DFT results

one F atom on free-standing graphene with a 21.8° tilt boundary of pentagons and heptagons / rev-vdW-DF2 on r2SCAN+rVV10 geometries (remark: barely checked against measurements) / binding energy at the most stable site (relative to the free atom, positive if bound): 2.48 eV / energy relative to ½ F₂, at its deepest site: -1.31 eV / lowest-energy-site energy relative to adsorption on the pristine layer: -0.59 eV
3C-silicon carbide, Re_Si, net charge: +1, number of unpaired electrons: 2 / DFT (PBEsol) / separation between the rhenium atom and each of its 4 nearest carbon atoms: 1.98 Å / Re–C bond-stretching force constant (4 nearest C neighbours): 15.1 eV/Å²